reduced-density amorphous InGaZnO₄ (ρ = 4.75 g cm⁻³), Ga atom (neighbours O at 1.79, 1.82, 1.85 and 1.95 Å; nearest metal Zn at 3.12 Å), quenched structure 4, no defects
functional: LAK ΔSCF on r2SCAN geometries
remark: not checked against measurements; a learned potential made the glass
core-level Ga 2p binding-energy shift (relative to its element's mean in the defect-free film): 0.24 eV

non-crystalline In–Ga–Zn oxide with [In]:[Ga]:[Zn] = 2:1:1, O atom (bonded to 2 In and 1 Ga; 2.96 Å from the defect) at an O vacancy holding one H (charge +1; as H on metal; the missing O was bonded to 3 In and 1 Ga; nearest metals In at 2.0 Å, Ga at 2.0 Å, In at 2.7 Å, In at 3.3 Å and Ga at 3.6 Å)
functional: r²SCAN
remark: not checked against measurements; a learned potential made the glass; without the cell's charged background, about 0.2 eV higher per unit of positive charge; with the core hole its sign may differ
initial-state O 1s binding-energy shift (relative to its element's mean in the defect-free film): 0.43 eV
initial-state O 1s binding-energy shift (relative to the same atom without the defect): 0.42 eV